Calculated properties

Calculations on BCl₃ adsorbed on the clean ZrN(100) surface (intact molecule, surface coverage 0.73 nm^-2) with rev-vdW-DF2 yield a closest bonding distance of adsorbate Cl to surface Zr of 2.62 angstrom.